Calculations on AlGaInSb3 (P3m1) with PBEsol (remark: without LO-TO splitting) yield a highest zone-center phonon frequency of 311 cm⁻¹. With PBE, we obtain for CdSn2Te3 (P-3m1) a density of 6.491 g/cm³, a mean distance to the nearest neighbour of 3.130 Å, a lattice constant a of 4.477 Å, a lattice constant c of 10.80 Å and a mean distance from the Cd site to its 6 nearest neighbours of 3.082 Å. With PBEsol, we obtain for MgScTe2I (P2/m) a mean distance from the Sc site to its 4 nearest neighbours of 2.960 Å. Calculations on AlNbO8Zr2 (I-4) (-2% uniaxial strain along [001]) with PBEsol yield a volume of 10.4 Å³ per atom.